Simulation summary

[optPBE-vdW] Sr2PtPd3Al4 in #115: calculated band gap = 0.00 eV
[PBEsol] Ba2As in #139, P_As defect, 1 out of 10: ΔE_sub = 0.24 eV
[r²SCAN] ZrCoGa(10-10) in #189, 7.9 Å thick film: density of states within about 0.2 eV of the Fermi energy = 0.886 states/eV per atom
[PBEsol] TiAuZn2, (110) film, about 9 Å thick, with Ag for the outermost Zn: net magnetization = 0.10 μB per atom
[LDA] disodium hexafluorozirconate in #162, neutral Zr_Na defect, 27-atom supercell, referenced to the pure elements (remark: doubtful: it includes the strain energy of another functional's geometry): energy of formation = 4.72 eV
[vdW-DF3-opt1] Nb5Ir4Rh in #123, Pt_Rh defect, 1 out of 4: density of states within about 0.4 eV of the Fermi energy = 0.795 states/eV per atom
[PBEsol] Pd2AgCu3 in #123: enthalpy of formation = -0.06 eV/atom
[HSE06] MgAg6Bi in #187, neutral Bi_Ag defect (site 2 of 2), 24-atom simulation cell: density of states within about 0.4 eV of the Fermi energy = 0.264 states/eV per atom
[BEEF-vdW] SrIn2N2(11-20) in #194, 7.0 Å thick film (remark: doubtful: it includes the strain energy of another functional's geometry): surface energy per unit area = 1.00 J/m²
[HSE06] Bi2Sn3As6 in #8, Al_Sn defect (site 1 of 3), 1 out of 9: ΔE_sub = -0.32 eV
[LDA] TaWO4(100) in #31, 5.5 Å thick film (remark: doubtful: it includes the strain energy of another functional's geometry): surface energy per unit area = 1.66 J/m²
[PBEsol] EuHfS3 in Pnma, (001) surface, 12.9 Å film: valence band maximum below the vacuum level = 4.23 eV
[HSE06] MgGa2, (0001) film, t ≈ 10 Å, outermost Ga atoms replaced with Sn: calculated band gap = 0.00 eV
[AM05] CaPt4Si2 in #136, neutral Pt_Si defect, 28-atom supercell, referenced to the pure elements (remark: doubtful: it includes the strain energy of another functional's geometry): energy of formation = 2.08 eV
[PBEsol] GdAuCu4 in F-43m, neutral Au vacancy, 24-atom cell: density of states within about 0.4 eV of the Fermi energy = 0.499 states/eV per atom, spin polarization P close to the Fermi level = -8.43 %, net spin magnetic moment per cell = 28.24 Bohr magnetons, highest spin moment of any atom = 6.980 Bohr magnetons
[HSE06] double perovskite lanthanum zinc titanate, Cl_O defect (site 3 of 3), 1 out of 24: a-axis lattice constant = 5.594 Å, lattice constant b = 5.807 Å, unit-cell edge length c = 9.691 Å, ⟨d_NN⟩ (dopant site, 2-fold coordination) = 2.360 Å, lattice volume change on a per-atom basis = 4.051 %
[SevenNet-l3i5 (machine-learned potential)] Ca3Y in P4/nmm: enthalpy of formation = 0.03 eV/atom
[r²SCAN] Mg2Cd3HgTe6 in #156, neutral V_Mg defect (site 2 of 2), 36-atom simulation cell (remark: doubtful): calculated maximum gap around the Fermi energy = 0.801 eV
[PET-MAD-S 1.6 (machine-learned potential)] Hf3NbAl2 in #164 (remark: without LO-TO splitting): highest Γ-point phonon frequency = 308 cm^-1
[rVV10] NbIr7 in Fm-3m, neutral C interstitial, 32-atom cell: density of states within about 0.4 eV of the Fermi energy = 0.733 states/eV per atom
[BEEF-vdW] HfTi5In6 in #71, neutral V_In defect (next to 1 Hf, 4 In and 7 Ti), 36-atom supercell, referenced to the pure elements (remark: doubtful: it includes the strain energy of another functional's geometry): energy of formation = 1.92 eV
[HLE17] Sr2H3NO6 in #189, K_Sr defect, 1 out of 4: net spin magnetic moment per cell = 1.01 Bohr magnetons, highest spin moment of any atom = 0.141 Bohr magnetons
[mBEEF] VW2Si6 in C222, neutral V vacancy, 36-atom cell, from the pure elements (remark: doubtful: it includes the strain energy of another functional's geometry): energy of formation = 3.04 eV
[r2SCAN+rVV10] CoPt4Cu5(100) in #2, 8.5 Å thick film: electron work function = 5.01 eV